ordered MgSe$_{0.2}$S$_{0.6}$Te$_{0.2}$ (Cm) by HSE06 → formation energy referenced to the I4/m phases of Mg$_5$Se$_4$Te and Mg$_5$S$_4$Te 4.143 meV per atom
K2NbCl6 (P-3m1), neutral H interstitial, 27-atom cell, from the pure elements by optB88-vdW (remark: doubtful: it includes the strain energy of another functional's geometry) → E$_{form}$ 0.51 eV